[optB88-vdW] CrCoCu (space group No. 44), (100) facet, 5.0 Å film (remark: doubtful): density of states within about 0.2 eV of the Fermi level = 1.072 states/eV per atom
[PET-MAD-S 1.6 (machine-learned potential)] ZrCu5 (space group No. 216), neutral point defect B_i, 24-atom cell, Zr-rich: formation energy = 1.14 eV